crystal & space group & case & functional & remark & E$_{surf}$ [J m⁻²] \\
\hline
RuSi$_2$ (101) surface & #64 & - & GGA-PBEsol & - & 1.76 \\
ZrFe3 & R-3m & (10-14) surface & r2SCAN meta-GGA & - & 2.50 \\
SrCuO$_2$(O$_2$) & #2 & (001) surface plane & r2SCAN+U & - & 0.39 \\
Sc$_3$TlB (210) surface & #221 & - & r2SCAN meta-GGA & - & 1.56 \\
Sn$_3$Se$_3$S (001) surface & #11 & - & r2SCAN+rVV10 & - & 0.30 \\
Mg$_5$Cd$_6$ (041) surface & #65 & - & r2SCAN meta-GGA & - & 0.62 \\
Ba2Ge5Si3O18 & P-6 & (0001) surface & r2SCAN meta-GGA & may be polar & 1.39 \\
Na$_2$CdS$_2$ (10$\bar{1}$1) surface & #156 & - & r2SCAN+rVV10 & may be polar & 0.43 \\
Y3Pt4Ge6 & P21/m & (001) surface & r2SCAN meta-GGA & - & 1.06 \\
B8O & Cm & (011) surface & r2SCAN meta-GGA & may be polar & 3.20 \\
Sc$_2$GeTe$_4$ (310) surface & #122 & - & r2SCAN+rVV10 & perhaps lowered by a distortion & 0.44 \\
RuAs (013) surface & #62 & - & r2SCAN meta-GGA & - & 1.17 \\
maximum microcline (KAlSi$_3$O$_8$) & - & (100) surface plane & r2SCAN meta-GGA & - & 1.09 \\
Mn5Ga6 & C2/m & (100) surface & r2SCAN meta-GGA & - & 1.11 \\
MoPd$_7$ (001) surface & #139 & - & r2SCAN meta-GGA & - & 1.60 \\
AgCu$_2$AsTe$_4$ (114) surface & #121 & - & r2SCAN+rVV10 & - & 0.46 \\